In the lab, unstrained Ti2Pd (C11b, I4/mmm) shows a = 3.09, c = 10.04 Å. Calculations on MoSi2-type Ti2Pd (I4/mmm) (+1.5% uniaxial strain along [001]) with r2SCAN yield a lattice constant a of 3.086 angstrom, a unit-cell parameter c of 10.10 angstrom, a mass density of 6.984 g/cm³, a mean NN distance of 2.740 angstrom, a minimum first-shell distance around Pd of 2.740 angstrom and a largest Pd–ligand distance in the first coordination shell of 2.740 angstrom. Calculations on Ba3SrGe2O6 (P-3m1) with HSE06 yield a lattice constant a of 6.067 angstrom, a unit-cell parameter c of 7.008 angstrom, a mass density of 5.508 g/cm³, a mean NN distance of 2.145 angstrom, a minimum first-shell distance around O of 1.839 angstrom and a largest O–ligand distance in the first coordination shell of 1.839 angstrom.